Computed values

formula  case  method  remark  adsorption energy E_ads (negative = exothermic) [eV]
amorphous SiO2 bearing 4.1 Si-CH3 per nm², with adsorbed HF  adsorbed as the whole molecule, 0.69 per square nanometre  RPA@PBEsol//r2SCAN+rVV10  not checked against measurements; one small patch, and a learned potential made the glass  -0.31